Computed values

formula, space group, method, B0 [GPa], experiment
TiTaGaC, "R3m, No. 160", r2SCAN, 183, -
SrAuCl, Pnma, r²SCAN+rVV10, 41, -
rutile ZnF2, "P4_2/mnm, No. 136", PBE, 96, "bulk modulus = 110.54 GPa (rutile, 298 K, adiabatic, Hill average of single-crystal constants, ultrasonic pulse)"
CuAlSnS4, I-4, r2SCAN, 45, -
Tl2Cd3PoTe3, "P-3m1, No. 164", r²SCAN+rVV10, 28, -
Pt2HfAl, "P6_3/mmc, No. 194", r2SCAN, 200, -
W3OsB2, "Fmm2, No. 42", r2SCAN, 362, -
Ag3Al, "Pm-3m, No. 221", r2SCAN, 110, -
Th2CoNi, "Amm2, No. 38", r2SCAN, 102, -
Tl2PtS2, "Pbam, No. 55", r2SCAN, 45, -
CrCo4Ga2Si, "P4/mmm, No. 123", r2SCAN, 212, -
CeFeCoP2, "I-4m2, No. 119", r2SCAN, 118, -